Simulation summary

At the GGA-PBE level, a neutral chromium vacancy defect (site 3 of 3) in Cr₂S₃ (R3̄) (supercell size: 30 atoms) (remark: doubtful: the moment doesn't fit the electron count, so bands are partly filled on this k-mesh) shows a net magnetic moment of the simulation cell (spin only) of 1.706 μ_B and a largest single-site spin moment (m_max) of 2.830 μ_B.
At the optB88-vdW level, InGaSbBi (R3m) shows an electronic density of states near the Fermi level (within about 0.4 eV) of 0.113 states/eV per atom.